First-principles data

Crystal & Space group & Case & Functional & Calculated smallest direct gap [eV] \\
\hline
NaTaN$_2$ & R-3m & under an applied pressure of 5 GPa & HSE06@PBE & 3.186 \\